First-principles data

- GaMnSe<sub>3</sub> (Cmc2<sub>1</sub>, no. 36), at 600 K: r²SCAN+rVV10 median speed (heat carriers along the best direction) 1.5 km/s, median lifetime (heat carriers along the best direction) 5.1 ps